With DFT-r2SCAN, we obtain for Eu2CuS3 (Pnma) a Eu 5d PDOS at E_F (states/eV/Eu atom) of 0.072, a Eu 4f PDOS at E_F (states/eV/Eu atom) of 2.71, a Cu 3d PDOS at E_F (states/eV/Cu atom) of 0.28 and a S 3p PDOS at E_F (states/eV/S atom) of 0.28.

With DFT-r2SCAN, we obtain for Zr2CrIr2CuAl2 (P-4m2) a Zr 4d PDOS at E_F (states/eV/Zr atom) of 0.27, a Cr 3d PDOS at E_F (states/eV/Cr atom) of 0.32, an Ir 5d PDOS at E_F (states/eV/Ir atom) of 0.17, a Cu 3d PDOS at E_F (states/eV/Cu atom) of 0.11 and an Al 3p PDOS at E_F (states/eV/Al atom) of 0.15.